Relaxed structures from a DFT study of interstitial W in Ga7AlAs8 (F-43m)

They can include metastable forms and reference structures, such as a clean host or a free molecule. Learned potentials proposed many of the starting structures, and made any amorphous part.

A periodic cell (Al4As32Ga28W), relaxed in HSE06:
65
Lattice="0 11.3396 0 -11.3396 0 0 0 0 11.3396" pbc="T T T"
Al -0.008 5.648 0.008
Ga -5.677 5.662 0.003
Al -5.66 11.338 0.011
As -7.14 1.391 1.395
As -1.401 1.406 1.402
As -4.228 4.246 1.374
As -9.914 4.257 1.426
As -7.085 7.092 1.4
As -1.395 7.125 1.395
As -9.921 9.916 1.417
As -4.255 9.909 1.421
Ga -5.705 2.759 2.746
Ga -11.327 2.81 2.822
Ga -8.475 5.678 2.828
Ga -2.771 5.717 2.774
Ga -5.674 8.477 2.837
Ga -2.807 11.326 2.806
Ga -11.321 8.506 2.859
Ga -8.517 11.318 2.865
As -4.218 1.377 4.218
W -4.222 4.228 4.224
As -1.371 4.246 4.23
As -9.916 1.416 4.266
As -7.058 4.307 4.28
As -9.913 7.07 4.257
As -4.292 7.065 4.293
As -7.076 9.913 4.259
As -1.422 9.909 4.255
Ga -5.661 0.01 5.661
Ga -8.47 2.837 5.662
Ga -2.745 2.759 5.707
Ga -0.001 5.662 5.678
Ga -8.524 8.518 5.669
Ga -2.837 8.477 5.675
Al -0.011 11.338 5.66
Al -5.75 5.745 5.75
As -7.08 1.41 7.08
As -1.394 1.39 7.141
As -9.906 4.249 7.077
As -4.281 4.307 7.058
As -7.144 7.143 7.144
As -1.399 7.092 7.086
As -9.935 9.941 7.085
As -4.258 9.913 7.077
Ga -8.498 0 8.5
Ga -5.662 2.838 8.47
Ga -11.322 2.86 8.515
Ga -8.525 5.667 8.526
Ga -2.828 5.678 8.475
Ga -11.329 8.506 8.508
Ga -5.668 8.518 8.524
Ga -2.864 11.318 8.519
As -9.916 1.415 9.915
As -4.266 1.417 9.917
As -7.076 4.248 9.908
As -1.427 4.257 9.915
As -9.944 7.079 9.946
As -4.255 7.07 9.915
As -7.083 9.939 9.935
As -1.415 9.917 9.921
Ga -2.822 2.809 11.329
Ga -8.515 2.858 11.322
Ga -8.507 8.507 11.331
Ga -2.857 8.507 11.321
Ga -11.329 11.332 11.33

A periodic cell (Al4As32Ga28W, charge +4), relaxed in HSE06 with forces of up to 0.17 eV/Å left:
65
Lattice="0 11.3396 0 -11.3396 0 0 0 0 11.3396" pbc="T T T"
Ga -11.318 0.026 0.021
Ga -2.859 2.81 0.014
Ga -5.644 5.692 0.02
Al -5.674 11.335 0.021
Ga -8.56 2.776 0.054
Ga -2.894 8.449 0.053
As -7.084 1.407 1.43
As -1.43 1.408 1.42
As -4.262 4.239 1.42
As -9.931 4.269 1.412
As -7.104 7.099 1.392
As -1.402 7.079 1.413
As -9.911 9.906 1.393
As -4.263 9.925 1.43
Ga -8.515 0.008 2.831
Ga -2.849 0.002 2.831
Ga -11.314 2.806 2.804
Ga -5.668 2.822 2.831
Ga -8.454 5.633 2.799
Ga -2.864 5.695 2.803
Ga -5.662 8.494 2.832
Ga -0.038 8.555 2.8
As -4.266 1.404 4.248
As -1.534 4.135 4.185
As -7.067 4.257 4.233
As -9.928 7.081 4.197
As -7.07 9.94 4.229
As -1.414 9.943 4.232
As -9.921 1.431 4.272
As -4.238 7.089 4.271
Ga -0.081 5.588 5.382
Al -0.031 0.017 5.636
Ga -8.489 2.883 5.64
Al -5.653 5.64 5.635
Ga -8.472 8.539 5.622
Ga -2.786 8.52 5.64
Ga -5.668 0.001 5.676
Ga -2.891 2.78 5.723
As -7.102 1.442 7.072
As -1.398 1.419 7.094
As -4.251 4.272 7.094
As -9.955 4.353 7.118
As -7.043 7.088 7.093
As -1.317 7.055 7.118
As -4.227 9.908 7.072
As -9.921 9.967 7.093
W -10.019 6.992 7.171
Ga -8.453 0.031 8.535
Ga -2.863 0.035 8.482
Ga -5.635 2.807 8.481
Ga -0.041 2.853 8.539
Ga -2.817 5.63 8.539
Ga -5.639 8.557 8.534
Ga -8.226 5.592 8.587
Ga -0.077 8.784 8.587
As -9.96 7.049 9.822
As -9.934 1.418 9.899
As -4.268 1.402 9.941
As -4.253 7.077 9.899
As -7.069 9.941 9.92
As -7.026 4.133 10.034
As -1.445 4.225 9.953
As -1.537 9.983 10.033
Al -0.04 5.631 11.328
Ga -8.492 8.519 11.279

A periodic cell (Al4As32Ga28W, charge +4, net moment 2 μB), relaxed in HSE06 with forces of up to 0.17 eV/Å left:
65
Lattice="0 11.3396 0 -11.3396 0 0 0 0 11.3396" pbc="T T T"
Ga -11.318 0.023 0.027
Al -5.665 0.006 0.015
Ga -8.544 2.807 0.035
Ga -2.843 2.827 0.003
Ga -5.647 5.691 0.027
Ga -2.864 8.466 0.036
As -7.085 1.424 1.409
As -1.433 1.408 1.41
As -4.263 4.237 1.41
As -9.931 4.268 1.422
As -7.105 7.088 1.414
As -1.402 7.079 1.422
As -9.922 9.904 1.414
As -4.247 9.925 1.409
Ga -8.524 0.038 2.802
Ga -2.843 0.008 2.829
Ga -11.308 2.799 2.804
Ga -5.662 2.827 2.829
Ga -8.47 5.64 2.838
Ga -2.871 5.702 2.804
Ga -5.632 8.486 2.802
Ga -0.03 8.539 2.839
As -4.253 1.417 4.245
As -1.54 4.13 4.151
As -7.066 4.245 4.236
As -1.426 9.944 4.236
As -7.005 10.005 4.157
As -9.928 1.408 4.273
As -9.929 7.081 4.287
As -4.262 7.082 4.273
Ga -0.141 5.528 5.462
Ga -8.363 8.646 5.549
Ga -8.473 2.851 5.631
Ga -2.819 8.537 5.631
Ga -5.643 0.027 5.69
Ga -2.874 2.796 5.72
Al -5.68 5.647 5.656
Al -0.023 11.33 5.656
As -7.105 1.419 7.081
As -1.399 1.413 7.091
As -9.936 4.294 7.08
As -4.257 4.271 7.091
W -9.996 7.015 7.082
As -7.119 7.095 7.082
As -1.376 7.074 7.08
As -9.915 9.89 7.082
As -4.251 9.905 7.081
Ga -8.472 0.005 8.534
Ga -2.86 0.036 8.488
Ga -5.635 2.81 8.488
Ga -0.027 2.851 8.533
Ga -2.818 5.643 8.533
Ga -5.665 8.538 8.534
Ga -8.332 5.583 8.643
Ga -0.087 8.679 8.645
As -9.934 1.412 9.903
As -4.263 1.407 9.929
As -1.432 4.238 9.937
As -9.937 7.073 9.891
As -4.258 7.076 9.903
As -7.071 9.938 9.93
As -7.023 4.155 10.002
As -1.516 9.988 10.003
Al -0.029 5.641 11.337
Ga -8.474 8.536 11.325

A periodic cell (Al4As32Ga28W, charge +3, net moment 3 μB), relaxed in DD-RSH-CAM:
65
Lattice="0 11.3396 0 -11.3396 0 0 0 0 11.3396" pbc="T T T"
Ga -5.686 5.69 0.007
As -7.186 1.32 1.332
As -1.313 7.188 1.313
As -1.399 1.409 1.401
As -9.914 4.259 1.433
As -7.092 7.102 1.395
As -9.917 9.923 1.408
As -4.251 9.921 1.433
As -4.244 4.244 1.46
Ga -5.806 2.694 2.682
Ga -2.688 5.83 2.691
Ga -2.802 0.006 2.802
Ga -11.333 2.807 2.805
Ga -8.482 5.698 2.806
Ga -5.687 8.489 2.81
Ga -11.299 8.536 2.859
Ga -8.538 11.306 2.873
As -4.245 1.455 4.247
W -4.237 4.234 4.236
As -1.457 4.243 4.245
As -9.93 1.427 4.269
As -7.026 4.262 4.26
As -4.277 7.02 4.277
As -9.914 7.063 4.251
As -7.063 9.916 4.254
As -1.433 9.921 4.252
Ga -5.69 0.008 5.691
Ga -8.486 2.809 5.691
Ga -0.005 5.69 5.687
Ga -8.528 8.528 5.653
Ga -2.81 8.488 5.688
Al -11.323 11.306 5.654
Ga -2.681 2.695 5.806
Al -5.806 5.791 5.807
As -4.26 4.262 7.027
As -7.1 1.397 7.1
As -9.918 4.252 7.063
As -1.394 7.102 7.093
As -9.922 9.927 7.084
As -4.253 9.915 7.064
As -1.331 1.32 7.187
As -7.177 7.163 7.177
Ga -5.689 2.809 8.486
Ga -11.306 2.86 8.531
Ga -8.538 5.647 8.539
Ga -2.807 5.698 8.482
Ga -11.321 8.514 8.51
Ga -5.653 8.527 8.529
Ga -8.514 11.325 8.515
Ga -2.872 11.306 8.539
As -9.919 1.413 9.92
As -4.267 1.428 9.931
As -7.06 4.252 9.919
As -1.434 4.259 9.915
As -9.932 7.086 9.933
As -4.25 7.063 9.915
As -7.083 9.926 9.923
As -1.405 9.924 9.917
Ga -2.805 2.807 11.335
Ga -8.53 2.86 11.306
Al -11.313 5.638 11.313
Ga -8.51 8.514 11.322
Ga -2.858 8.537 11.299
Ga -11.326 11.333 11.328
Al -5.654 11.306 11.323

A periodic cell (Al4As32Ga28W, charge +2, net moment 2 μB), relaxed in DD-RSH-CAM:
65
Lattice="0 11.3396 0 -11.3396 0 0 0 0 11.3396" pbc="T T T"
As -7.19 1.312 1.347
As -1.398 1.415 1.399
As -4.266 4.225 1.406
As -9.905 4.26 1.43
As -7.086 7.101 1.395
As -1.372 7.13 1.371
As -9.926 9.914 1.416
As -4.244 9.934 1.427
Ga -5.775 2.714 2.646
Ga -2.817 0.032 2.817
Ga -11.321 2.807 2.809
Ga -8.46 5.685 2.822
Ga -2.763 5.771 2.769
Ga -5.686 8.508 2.807
Ga -11.32 8.514 2.854
Ga -8.545 11.297 2.883
As -4.247 1.488 4.248
W -4.231 4.255 4.231
As -9.902 7.07 4.248
As -1.427 9.934 4.245
As -9.925 1.424 4.274
As -1.4 4.225 4.266
As -6.995 4.256 4.255
As -4.299 7.096 4.3
As -7.064 9.921 4.262
Ga -5.675 0.029 5.675
Ga -8.468 2.823 5.674
Ga -11.329 5.691 5.684
Ga -8.517 8.521 5.664
Ga -2.806 8.508 5.687
Al -11.324 11.312 5.662
Ga -2.644 2.717 5.775
Al -5.771 5.824 5.771
As -4.256 4.257 6.995
As -7.095 1.403 7.096
As -9.912 4.246 7.064
As -1.394 7.101 7.086
As -9.923 9.924 7.088
As -4.261 9.921 7.065
As -1.347 1.313 7.191
As -7.177 7.135 7.178
Ga -5.673 2.823 8.469
Ga -11.31 2.852 8.523
Ga -8.547 5.639 8.548
Ga -2.821 5.685 8.46
Ga -11.326 8.509 8.514
Ga -5.663 8.521 8.518
Ga -8.511 11.33 8.511
Ga -2.882 11.297 8.546
As -9.921 1.41 9.921
As -4.273 1.426 9.926
As -7.062 4.246 9.913
As -1.431 4.26 9.906
As -9.945 7.076 9.946
As -4.247 7.069 9.903
As -7.088 9.924 9.923
As -1.414 9.914 9.926
Ga -2.809 2.808 11.324
Ga -8.522 2.852 11.309
Al -11.336 5.638 11.336
Ga -5.682 5.69 11.332
Ga -8.514 8.509 11.327
Ga -2.854 8.514 11.32
Ga -11.33 11.329 11.331
Al -5.662 11.312 11.324

A periodic cell (Al4As32Ga28W, charge +1, net moment 1 μB), relaxed in DD-RSH-CAM:
65
Lattice="0 11.3396 0 -11.3396 0 0 0 0 11.3396" pbc="T T T"
Ga -5.681 5.673 0.008
As -7.163 1.33 1.362
As -1.403 1.417 1.403
As -4.249 4.226 1.393
As -9.913 4.257 1.418
As -7.088 7.103 1.399
As -1.378 7.12 1.38
As -9.93 9.913 1.417
As -4.245 9.929 1.432
Ga -5.803 2.788 2.674
Ga -2.826 0.039 2.827
Ga -11.326 2.816 2.815
Ga -8.479 5.683 2.813
Ga -2.773 5.745 2.771
Ga -5.68 8.499 2.821
Ga -11.325 8.507 2.858
Ga -8.537 11.303 2.875
As -4.228 1.517 4.237
W -4.228 4.23 4.226
As -1.431 9.929 4.245
As -9.927 1.418 4.271
As -1.399 4.222 4.254
As -7.065 4.269 4.26
As -9.911 7.066 4.255
As -4.288 7.089 4.29
As -7.061 9.929 4.262
Ga -5.652 0.054 5.653
Ga -8.488 2.826 5.68
Al -5.741 5.736 5.733
Ga -0.01 5.673 5.68
Ga -8.501 8.506 5.661
Ga -2.82 8.5 5.68
Al -11.328 11.309 5.657
Ga -2.668 2.776 5.806
As -7.089 1.408 7.089
As -9.92 4.25 7.074
As -4.256 4.265 7.052
As -7.133 7.109 7.138
As -1.399 7.103 7.088
As -9.914 9.919 7.079
As -4.261 9.929 7.062
As -1.353 1.325 7.171
Ga -11.312 2.847 8.523
Ga -5.678 2.828 8.482
Ga -8.53 5.654 8.53
Ga -2.815 5.681 8.475
Ga -11.326 8.511 8.511
Ga -5.659 8.509 8.504
Ga -8.501 11.329 8.503
Ga -2.873 11.302 8.539
As -9.915 1.405 9.92
As -4.271 1.419 9.925
As -7.073 4.249 9.918
As -1.419 4.258 9.912
As -9.939 7.079 9.94
As -4.253 7.065 9.911
As -7.077 9.921 9.919
As -1.416 9.911 9.931
Ga -8.518 2.847 11.316
Ga -2.814 2.815 11.324
Al -11.335 5.644 11.334
Ga -8.511 8.512 11.327
Ga -2.857 8.506 11.327
Ga -11.334 11.334 11.335
Al -5.655 11.312 11.331

A periodic cell (Al4As32Ga28W), relaxed in DD-RSH-CAM:
65
Lattice="0 11.3396 0 -11.3396 0 0 0 0 11.3396" pbc="T T T"
Al -0.008 5.646 0.008
Ga -5.674 5.66 0.006
Al -5.661 11.336 0.012
As -7.144 1.383 1.387
As -1.401 1.408 1.402
As -4.23 4.247 1.388
As -9.917 4.258 1.424
As -7.084 7.091 1.4
As -1.386 7.131 1.387
As -9.921 9.916 1.416
As -4.255 9.913 1.42
Ga -5.713 2.756 2.742
Ga -11.332 2.813 2.825
Ga -8.473 5.675 2.827
Ga -2.767 5.726 2.77
Ga -5.671 8.476 2.837
Ga -2.81 11.333 2.81
Ga -11.318 8.507 2.861
Ga -8.519 11.315 2.867
As -4.22 1.391 4.221
W -4.226 4.233 4.228
As -1.385 4.247 4.231
As -9.921 1.414 4.269
As -7.05 4.306 4.279
As -9.912 7.066 4.256
As -4.292 7.057 4.293
As -7.073 9.912 4.259
As -1.421 9.913 4.256
Ga -5.658 0.014 5.659
Ga -8.468 2.838 5.658
Ga -2.742 2.755 5.715
Ga -0.005 5.66 5.676
Ga -8.525 8.518 5.667
Ga -2.837 8.475 5.672
Al -0.012 11.336 5.66
Al -5.753 5.746 5.753
As -4.279 4.306 7.05
As -7.079 1.411 7.08
As -1.386 1.382 7.145
As -9.906 4.249 7.073
As -7.144 7.142 7.144
As -1.399 7.092 7.085
As -9.936 9.943 7.082
As -4.258 9.912 7.073
Ga -8.497 0.001 8.499
Ga -5.658 2.838 8.468
Ga -11.319 2.861 8.516
Ga -8.526 5.664 8.527
Ga -2.827 5.675 8.473
Ga -11.329 8.506 8.507
Ga -5.665 8.517 8.524
Ga -2.866 11.315 8.52
As -9.916 1.414 9.914
As -4.269 1.415 9.923
As -7.072 4.248 9.907
As -1.425 4.258 9.918
As -9.946 7.076 9.948
As -4.255 7.066 9.913
As -7.08 9.941 9.936
As -1.415 9.917 9.921
Ga -2.825 2.813 11.334
Ga -8.516 2.859 11.319
Ga -8.506 8.506 11.331
Ga -2.859 8.508 11.318
Ga -11.329 11.332 11.33

A periodic cell (Al4As32Ga28W, charge +4), relaxed in DD-RSH-CAM with forces of up to 0.14 eV/Å left:
65
Lattice="0 11.3396 0 -11.3396 0 0 0 0 11.3396" pbc="T T T"
Ga -11.315 0.026 0.018
Ga -2.859 2.811 0.013
Ga -5.644 5.694 0.018
Al -5.677 11.333 0.022
Ga -8.566 2.773 0.055
Ga -2.897 8.443 0.055
As -7.082 1.405 1.428
As -1.43 1.407 1.421
As -4.263 4.239 1.42
As -9.933 4.276 1.41
As -7.106 7.101 1.39
As -1.394 7.078 1.411
As -9.909 9.904 1.391
As -4.265 9.927 1.428
Ga -8.517 0.008 2.831
Ga -2.848 0.001 2.833
Ga -11.312 2.808 2.803
Ga -5.669 2.823 2.833
Ga -8.457 5.639 2.804
Ga -2.862 5.697 2.803
Ga -5.662 8.492 2.831
Ga -0.031 8.552 2.805
As -4.267 1.403 4.248
As -1.544 4.126 4.183
As -7.067 4.261 4.237
As -9.927 7.082 4.208
As -7.065 9.945 4.225
As -1.409 9.944 4.236
As -9.924 1.429 4.277
As -4.24 7.087 4.276
Ga -0.087 5.582 5.38
Al -0.027 0.013 5.639
Ga -8.494 2.89 5.645
Al -5.656 5.644 5.638
Ga -8.466 8.545 5.618
Ga -2.779 8.515 5.645
Ga -5.668 0.002 5.678
Ga -2.894 2.776 5.728
As -7.104 1.444 7.07
As -1.391 1.417 7.092
As -4.253 4.28 7.092
As -9.954 4.361 7.117
As -7.048 7.087 7.089
As -1.309 7.056 7.117
As -4.225 9.906 7.071
As -9.922 9.963 7.089
W -10.017 6.994 7.168
Ga -8.455 0.028 8.529
Ga -2.861 0.035 8.48
Ga -5.635 2.809 8.48
Ga -0.035 2.86 8.535
Ga -2.811 5.635 8.535
Ga -5.643 8.555 8.528
Ga -8.224 5.587 8.592
Ga -0.082 8.786 8.593
As -9.964 7.046 9.817
As -9.934 1.417 9.893
As -4.272 1.398 9.944
As -4.254 7.076 9.893
As -7.068 9.941 9.921
As -7.025 4.125 10.042
As -1.442 4.228 9.954
As -1.545 9.985 10.042
Al -0.036 5.634 11.323
Ga -8.497 8.514 11.273

A periodic cell (Al4As32Ga28W, charge +4, net moment 2 μB), relaxed in DD-RSH-CAM with forces of up to 0.15 eV/Å left:
65
Lattice="0 11.3396 0 -11.3396 0 0 0 0 11.3396" pbc="T T T"
Ga -11.316 0.024 0.029
Al -5.665 0.005 0.015
Ga -8.547 2.806 0.036
Ga -2.841 2.829 0.003
Ga -5.646 5.694 0.029
Ga -2.864 8.462 0.036
As -7.083 1.421 1.405
As -1.432 1.408 1.41
As -4.262 4.238 1.41
As -9.935 4.274 1.419
As -7.109 7.088 1.413
As -1.397 7.074 1.419
As -9.922 9.901 1.414
As -4.25 9.927 1.405
Ga -8.527 0.041 2.8
Ga -2.841 0.008 2.829
Ga -11.308 2.8 2.806
Ga -5.662 2.829 2.829
Ga -8.475 5.645 2.843
Ga -2.87 5.701 2.806
Ga -5.63 8.482 2.801
Ga -0.025 8.535 2.843
As -1.543 4.127 4.15
As -6.993 10.017 4.147
As -4.254 1.416 4.245
As -7.065 4.248 4.239
As -1.422 9.945 4.239
As -9.932 1.404 4.279
As -9.929 7.081 4.294
As -4.266 7.078 4.279
Ga -0.147 5.522 5.47
Ga -8.353 8.656 5.534
Ga -8.476 2.856 5.635
Ga -2.814 8.534 5.635
Ga -5.639 0.031 5.696
Ga -2.874 2.796 5.722
Al -5.685 5.65 5.659
Al -0.021 11.325 5.659
As -7.109 1.419 7.081
As -1.393 1.408 7.088
As -9.932 4.299 7.08
As -4.262 4.277 7.088
W -9.977 7.034 7.078
As -7.128 7.089 7.08
As -1.371 7.078 7.08
As -9.92 9.882 7.08
As -4.251 9.901 7.081
Ga -8.476 -0.001 8.53
Ga -2.86 0.036 8.488
Ga -5.635 2.81 8.488
Ga -0.023 2.857 8.528
Ga -2.813 5.648 8.528
Ga -5.671 8.534 8.53
Ga -8.335 5.566 8.648
Ga -0.104 8.675 8.649
As -9.935 1.411 9.899
As -4.267 1.403 9.932
As -1.429 4.241 9.938
As -9.939 7.071 9.885
As -4.259 7.075 9.899
As -7.069 9.94 9.931
As -7.017 4.15 10.011
As -1.521 9.993 10.012
Al -0.026 5.644 11.332
Ga -8.477 8.532 11.32
